The reaction Co* + Cl* + CH3OH(g) → Co(OCH3)* + HCl(g) at a top Co atom (originally bonded to 5 Cl) on CoCl2(10-14) (1.49 nm² cell) was studied in ωB97M-V//r2SCAN+rVV10 (remark: not checked against measurements; its electronic state is in doubt), where its energy change on ligand uptake equals 0.38 eV. The reaction Si2Cl6 → Si(SiCl3)Cl2* + Cl* at a full inhibitor layer of aniline (bound by aniline → C6H6N* + ½ H2; 2.0 per nm²) on clean W(110) (1.48 nm² cell, gas at 10 Pa) was studied in transition-state theory on rev-vdW-DF2//r2SCAN+rVV10 (remark: not checked against measurements; from a constrained structure, not a true saddle; other bonds change too; the product can fall back, so it assumes a further step that takes 1 s; with estimated vibrations), where its log10(net TOF / s⁻¹) at 250 °C, without competing reactions equals -0.5, its log10(net TOF / s⁻¹) at 400 °C, without competing reactions equals -0.5 and its log10(net TOF / s⁻¹) at 550 °C, without competing reactions equals -1.4. a Si dangling bond (backed by three C) with added F near the interface of Al2O3 on 4H-SiC(0001) (0.9 Å into the 4H-SiC from interface 1, the Si face, (0001), of 4H-SiC against Al2O3) was studied in r2SCAN (remark: one site in one model; the site was built around H, so may be tight; a lower structure may be missing; not checked against measurements), where its passivation reaction energy referenced to F2 molecules, with the Fermi level at midgap of 4H-SiC (negative = exothermic) equals -5.88 eV and its passivation reaction energy (negative if exothermic) from HF, releasing 1/2 H2 (Fermi level at mid-gap of 4H-SiC) equals -3.07 eV. Intact adsorbed Hf(NMe2)4 on bare Al(111) (coverage 0.91 per nm²) was studied in r2SCAN on r2SCAN+rVV10 geometries, where its Φ_(surface+adsorbate) equals 2.87 eV. the Sn-on-B substitutional defect paired with a neighbouring H adatom in unsupported monolayer h-BN was studied in HSE06 (remark: depends on the cell's size; not checked against measurements), where its binding energy Eb (neutral defects, positive means attraction) equals 4.04 eV. Within LAK ΔSCF on r2SCAN geometries, a Ru atom (bonded to 1 F at 2.42 Å and 9 Ru at 2.57 to 2.77 Å; bonded to the added F; in the electrode's outer plane) at F on O's site (2.4 Å into the amorphous SiO2 from the electrode's outer plane) in a stack of amorphous SiO2 sandwiched between Ru(0001) electrodes with 1.1 additional O atoms/nm² (remark: atoms' shifts narrowly missed their lab check; one small model of the interface) is found to have a Ru 3d binding-energy shift from gaseous RuO4 (Fermi-level reference for the solid, vacuum-level reference for the gas) of -15.67 eV and a Ru 3d core-level shift (CLS) referenced to the mean binding energy within the electrode in the absence of the defect of -0.45 eV. Within r2SCAN, Ru (space group P6_3/mmc) (in tension along [0001], other stresses relaxed) (remark: not checked against measurements; approximate; only a few wavevectors were tested) is found to have a soft-phonon-limited theoretical strength (true stress) of 34.7 GPa and a tensile ε_eng at instability onset of 7.2 %. Within r2SCAN-D4//ωB97X-D3(BJ), the gas-phase DI channel e⁻ + SnH2(OH)2 → 2e⁻ + SnH(OH)2⁺ + H (remark: not checked against measurements) is found to have a 0 K thermochemical limit for the reaction of 10.66 eV. Within transition-state theory on ωB97M-V//r2SCAN+rVV10, the reaction O-H* + HfCl4 → O-HfCl3* + HCl at a full inhibitor layer of butanoic acid (bound by nPrCOOH + OH* → C4H7O2* + H2O; 3.4 per nm²), less one molecule per cell, on amorphous SiO2 with 4.1 OH per nm² (1.45 nm² cell, gas at 10 Pa) (remark: not checked against measurements; one patch of a glass that a learned potential made; the separated products may be too high; the slab has a lower form; with estimated vibrations) is found to have an Arrhenius-form activation energy for release of the gaseous product from the surface at 250 °C of 0.44 eV and a log10[k_des(product) (s⁻¹)] at 250 °C of 11.4. Within ωB97M-V/SMD//B3LYP-D4 with 12 explicit outer waters, [Au(S2O3)2]3- (solvent: water) (linear, singlet, ligand bound by 2 S; ligand, in any protonation state: thiosulfate) is found to have a net intrinsic atomic orbital charge of the outer-sphere water molecules of -0.62 e. an isolated pair of neutral Te and Ir atoms (lowest electronic state found, classical scattering by the repulsive part of the potential, by centre-of-mass energy) was studied in scalar-relativistic ωB97M-V (remark: not checked against measurements), where its transport cross section at 100 eV equals 5.69 Å², its transport cross section at 300 eV equals 3.79 Å², its transport cross section at 1000 eV equals 2.19 Å² and its transport cross section at 3000 eV equals 1.23 Å². Within optB88-vdW//r2SCAN+rVV10, the reaction [C5H7O2]* + Ru(tmm)(CO)3 → [C5H7O2]Ru(tmm)(CO)2* + CO (Ru(tmm)(CO)3 = tricarbonyl(trimethylenemethane)ruthenium) at a full inhibitor layer of acetylacetone (enol) (bound by Hacac → C5H7O2* + ½ H2; 3.3 per nm²), less one molecule per cell, on clean Mo(110) (1.54 nm² cell) (remark: not checked against measurements; from a constrained structure, not a true saddle; the constraint may raise the top) is found to have a transition-state level, with the zero of energy at the separated reactants of 0.79 eV and an activation energy Ea referenced to the adsorbed state of 1.44 eV. the aqueous cleavage of the Zn-O bond of Zn(OH)(H2O)2-OGa(OH)2(H2O) (a cluster model of an oxide of In, Ga, Zn or Sn, such as IGZO or ITO) by oxalic acid (3 further explicit waters, etchant at 1 mol/L, a path on which the metal first binds the new group) was studied in ωB97M-V/SMD//B3LYP-D4 (remark: this method missed its lab check; includes the metal's uptake of water; the metal may hold too few waters; forms with a further bridge, which can be much lower, were left out), where its electronic energy of the reactant complex relative to the isolated reactants equals -122.4 kJ/mol, its electronic energy of TS1 (Zn–O bond formation) relative to the isolated reactants equals -118.9 kJ/mol, its ΔE_elec of Int1 (incoming non-aqua ligand coordinated to the metal, bond not yet cleaved) relative to infinitely separated reactants equals -132.6 kJ/mol, its second-transition-state electronic energy ΔE measured from the isolated reactants (Zn–O bond making) equals -122.3 kJ/mol, its electronic energy ΔE of intermediate 2 measured from the isolated reactants, with the bond retained and a new non-aqua ligand on the metal equals -131.8 kJ/mol and its electronic energy of the third intermediate relative to the separated reactants (with the bond whole and a new group other than water on the metal) equals -148.0 kJ/mol. the gas-phase reaction CuI + CH3OH → Cu(CH3O) + HI was studied in PW6B95-D3(BJ)//ωB97X-D3(BJ) (remark: the same calculation in ωB97M-V missed its lab check on transition metals' reaction enthalpies), where its ΔrH(298 K) equals 175.7 kJ/mol. Within rev-vdW-DF2//r2SCAN+rVV10, the reaction O-H* + SnCl4 → O-SnCl3* + HCl on amorphous Al2O3 with 7.2 OH per nm² (1.11 nm² cell) (remark: r2SCAN+rVV10 missed its lab check on barriers; one patch of a glass that a learned potential made; other bonds change too; the products lie above the transition state; the slab has a lower form) is found to have an activation energy Ea referenced to the adsorbed state of 0.53 eV and a transition-state level, with the zero of energy at the separated reactants of -0.71 eV. Within transition-state theory on rev-vdW-DF2//r2SCAN+rVV10, the reaction SiH2Cl* → SiH2* + Cl* (decomposition of an adsorbed fragment; the group's Cl moves to a surface Si atom that is three or more bonds from its site, and its Si atom bonds to a surface Si atom that is two bonds from its site) at the two atoms of one dimer (Si-SiH2Cl and Si-Cl) on otherwise clean Si(001)-2×1, strained by −3.0% in its plane (2.22 nm² cell) (remark: r2SCAN+rVV10 missed its lab check on barriers; a state with two lone dangling bonds may have a lower, spin-polarized form) is found to have a log10 of the rate constant in s⁻¹ at 400 °C of 8.3, a log10 of the rate constant in s⁻¹ at 600 °C of 9.1, a log10 of the rate constant in s⁻¹ at 800 °C of 9.6 and a log10 of the rate constant in s⁻¹ at 1000 °C of 9.9.